DFT results

According to PET-OMAD-S (machine-learned potential), monoclinic In₄S₅Sc₂Te₃ (Pm) (remark: doubtful: it includes the strain energy of another functional's geometry) has a ScIn₂Te₄–ScIn₂S₄ mixing energy (R3̄m endmembers as reference) of 0.867 meV/atom.